Formula & Space group & Case & Method & Remark & Result \\
\hline
LiYbF$_4$ & I4$_1$/a, No. 88 & - & r²SCAN+rVV10 & the magnetic order is undecided & magnetic moment per atom 0.17 Bohr magnetons per atom \\
CoAl2 & Fm-3m & - & r²SCAN & - & magnetic moment per atom 0.00 Bohr magnetons per atom \\
NaB$_2$CN & Pbcm, No. 57 & - & r²SCAN & - & magnetic moment per atom 0.00 Bohr magnetons per atom \\
CeNiP$_2$ & Pmm2, No. 25 & - & r²SCAN & - & volumetric mass density 6.33 g cm⁻³; E$_{coh}$ 4.96 eV per atom; density of states at the Fermi level 0.51 per eV per atom \\
Rb3Nb(O2)4 & I-42m & - & r²SCAN & - & volume per atom 16.7 A^3/atom \\
Zr$_4$CoP & P4/mcc, No. 124 & - & r²SCAN & the magnetic order is undecided & magnetic moment per atom 0.01 Bohr magnetons per atom \\
MgBeO$_2$ & P3$_1$21, No. 152 & - & r²SCAN & - & shear modulus G 82.4 GPa; E-modulus 213 GPa \\
RbTl$_3$Br$_2$Cl$_2$ & R$\bar{3}$m, No. 166 & gap: HSE06, wavelength: 589, thickness: 500 & r²SCAN+rVV10 & - & calculated Kane parameter E$_p$ for the transition across the lowest direct bandgap 2.45 eV \\
FeNiAl$_2$ & Fm$\bar{3}$m, No. 225 & - & r²SCAN & - & volumetric mass density 5.91 g cm⁻³; E$_{coh}$ 4.57 eV per atom; density of states at the Fermi level 0.31 per eV per atom \\
Ba$_2$MgRhSn$_2$ & P4/nmm, No. 129 & - & r²SCAN & - & bulk modulus B$_0$ 34 GPa \\
CsF3 & Pnnm & - & G0W0 with spin-orbit coupling & - & calculated energy band gap 6.91 eV \\
KY2CuSe4 & Cmcm & - & r²SCAN & - & volumetric mass density 4.83 g cm⁻³; E$_{hull}$ (compound itself excluded from the hull) -14 meV per atom; E$_{coh}$ 4.65 eV per atom \\